First-principles data

Hf₂Te₃Se₅ (Pm) by LDA (remark: doubtful: it includes the strain energy of another functional's geometry) -> ΔE_mix vs. P4/mcc HfTe₄ and P4/mcc HfSe₄ 0.113 meV atom⁻¹